First-principles data

We ran r²SCAN on Co substituting for Fe in Sn$_{2}$ZnFeO$_{6}$ (#146) (1 in 4) and found that its average distance from the dopant site to its 6 nearest neighbors is 2.151 angstrom.
When Ti substituting for In in rock-salt indium arsenide (#225) (1 in 16) is calculated with PBEsol (remark: doubtful: a label or description may not fit the structure that was computed), the average distance from the dopant site to its 6 nearest neighbors is 2.612 angstrom.
When Bi substituting for Sb in copper(I) hexafluoroantimonate (#225) (1 in 4) is calculated with r²SCAN, the average distance from the dopant site to its 6 nearest neighbors is 2.265 angstrom.
We ran r²SCAN on Ni substituting for Fe (site 1 of 2) in iron(II,III) oxide (#38) (1 in 18) (remark: doubtful: the cells may differ in a second way, such as a distortion that only some of them made, so their differences needn't come from the stated change) and found that its average distance from the dopant site to its 6 nearest neighbors is 2.133 angstrom.
We ran HSE06 on Co substituting for Ga in orthorhombic lanthanum gallate (1 in 8) (remark: doubtful: the run may have ended in a false, metastable or unconverged electronic or spin state) and found that its average distance from the dopant site to its 6 nearest neighbors is 1.993 angstrom and its change in average atomic volume is 0.116 %.
When Sb substituting for Ge (site 1 of 2) in ZrTiGe2O8 (Cmm2) (1 in 4) is calculated with PBEsol (remark: doubtful), the average distance from the dopant site to its 6 nearest neighbors is 2.014 angstrom.
We ran r²SCAN on C substituting for N (site 1 of 2) in RuTi$_{3}$Zr$_{2}$N$_{6}$ (#12) (4.17% C) (remark: doubtful: the cells may differ in a second way, such as a distortion that only some of them made, so their differences needn't come from the stated change) and found that its average distance from the dopant site to its 6 nearest neighbors is 2.135 angstrom.
When Sn substituting for Ti (site 1 of 2) in VTi$_{2}$HfN$_{4}$ (#99) (1 in 8) is calculated with r²SCAN, the average distance from the dopant site to its 6 nearest neighbors is 2.167 angstrom.
When Al substituting for Pb (next to 5 S and 1 Se) in Pb$_{3}$S$_{2}$Se (#123) (1 in 12) is calculated with r²SCAN, the average distance from the dopant site to its 6 nearest neighbors is 2.795 angstrom.
When Nb substituting for In in delafossite copper indium oxide (#166) (25% Nb) is calculated with r²SCAN (remark: doubtful: two programs disagree under PBEsol), the average distance from the dopant site to its 6 nearest neighbors is 2.123 angstrom and the change in average atomic volume is 0.578 %.
When Cl substituting for Br (site 2 of 2) in Cs$_{5}$HBr$_{4}$ (#69) (1 in 12) is calculated with r²SCAN (remark: doubtful: the cells may differ in a second way, such as a distortion that only some of them made, so their differences needn't come from the stated change), the average distance from the dopant site to its 6 nearest neighbors is 3.566 angstrom.
When Fe substituting for Mn in Al$_{13}$Mn$_{4}$Si$_{4}$ (#119) (1 in 8) is calculated with r²SCAN (remark: doubtful), the average distance from the dopant site to its 6 nearest neighbors is 2.360 angstrom.
When W substituting for Mo (next to 6 Se) in a sheet of Mo$_{2}$NbSe$_{4}$Te$_{2}$ (1 in 6) is calculated with r²SCAN, the average distance from the dopant site to its 6 nearest neighbors is 2.539 angstrom.
We ran HSE06 on Sc substituting for Ba (6-fold site) in Ba3P2O8 (R-3m) (16.7% Sc) (remark: doubtful: the cells may differ in a second way, such as a distortion that only some of them made, so their differences needn't come from the stated change) and found that its average distance from the dopant site to its 6 nearest neighbors is 2.432 angstrom.
When Pt substituting for Ag in rock-salt AgCl (Fm-3m) (1 in 16) is calculated with r²SCAN, the average distance from the dopant site to its 6 nearest neighbors is 2.726 angstrom and the change in average atomic volume is 0.439 %.
When As substituting for N (site 6 of 7) in Ga$_{2}$In$_{2}$Sc$_{3}$N$_{7}$ (#160) (14.3% As) is calculated with r²SCAN, the average distance from the dopant site to its 6 nearest neighbors is 3.015 angstrom and the change in average atomic volume is 19.12 %.
We ran PBEsol on Si substituting for Sb (6-fold site) in a sheet of Bi$_{2}$Sb$_{2}$S$_{3}$Se$_{3}$ (1 in 12) (remark: doubtful: the result may have an error that comes from the set-up or the analysis) and found that its average distance from the dopant site to its 6 nearest neighbors is 2.640 angstrom.
We ran HSE06 on Bi substituting for Mg in MgKRbCl$_{4}$ (#107) (1 in 5) and found that its average distance from the dopant site to its 6 nearest neighbors is 2.903 angstrom and its change in average atomic volume is 6.223 %.
We ran PBEsol on Ga substituting for Sn in SnLi$_{2}$I$_{4}$ (#2) (1 in 5) (remark: doubtful: the cells may differ in a second way, such as a distortion that only some of them made, so their differences needn't come from the stated change) and found that its average distance from the dopant site to its 6 nearest neighbors is 2.991 angstrom and its change in average atomic volume is 5.837 %.
We ran r²SCAN on Ca substituting for Na in NaH$_{3}$PNO$_{3}$ (#173) (1 in 6) (remark: doubtful) and found that its average distance from the dopant site to its 6 nearest neighbors is 2.355 angstrom.
We ran PBEsol on Bi substituting for Mo in W3MoCrN5 (P3m1) (1 in 4) and found that its average distance from the dopant site to its 6 nearest neighbors is 2.819 angstrom and its change in average atomic volume is 10.64 %.
We ran PBEsol on Pb substituting for Ti (site 2 of 4) in Ti4Cr3N7 (I4mm) (12.5% Pb) (remark: not the ground state) and found that its average distance from the dopant site to its 6 nearest neighbors is 2.707 angstrom and its change in average atomic volume is 15.18 %.
When N substituting for C (next to 6 Ta) in VTa$_{4}$C$_{5}$ (#139) (1 in 25) is calculated with r²SCAN (remark: doubtful: the cells may differ in a second way, such as a distortion that only some of them made, so their differences needn't come from the stated change), the average distance from the dopant site to its 6 nearest neighbors is 2.290 angstrom.
When Ge substituting for In in InCu (#194) (1 in 12) is calculated with r²SCAN (remark: doubtful: a reported test of magnetic order or of stability may not show what is said of it), the average distance from the dopant site to its 6 nearest neighbors is 2.460 angstrom.
We ran r²SCAN on Bi substituting for Ti (site 6 of 7) in HfTi7C4N4 (R3m) (14.3% Bi) and found that its average distance from the dopant site to its 6 nearest neighbors is 2.881 angstrom and its change in average atomic volume is 12.91 %.
We ran r²SCAN on Bi substituting for Mn in MnLaCsCl$_{6}$ (#149) (1 in 6) and found that its average distance from the dopant site to its 6 nearest neighbors is 2.902 angstrom and its change in average atomic volume is -2.437 %.
When Ba substituting for Ti in cubic titanium disulfide (#227) (1 in 16) is calculated with r²SCAN, the average distance from the dopant site to its 6 nearest neighbors is 3.033 angstrom and the change in average atomic volume is 5.794 %.
When Sr substituting for Ba (6-fold site) in MoBa$_{3}$O$_{6}$ (#14) (1 in 12) is calculated with HSE06, the average distance from the dopant site to its 6 nearest neighbors is 2.436 angstrom and the change in average atomic volume is -3.051 %.
We ran r²SCAN on B substituting for C (site 5 of 6) in NbTaHfC$_{3}$ (#156) (1 in 24) (remark: doubtful: the result may have an error that comes from the set-up or the analysis) and found that its average distance from the dopant site to its 6 nearest neighbors is 2.315 angstrom.
When Ge substituting for Sn (site 2 of 2) in Sn$_{4}$MgSe$_{5}$ (#12) (1 in 12) is calculated with r²SCAN (remark: doubtful: a reported test of magnetic order or of stability may not show what is said of it), the average distance from the dopant site to its 6 nearest neighbors is 2.992 angstrom.
We ran r²SCAN on Hf substituting for Ta (site 3 of 3) in WTa$_{3}$O$_{6}$ (#146) (1 in 12) and found that its average distance from the dopant site to its 6 nearest neighbors is 2.101 angstrom.
When Cd substituting for Ga in Rb3GaF6 (P-1) (1 in 4) is calculated with r²SCAN, the average distance from the dopant site to its 6 nearest neighbors is 2.137 angstrom and the change in average atomic volume is 1.072 %.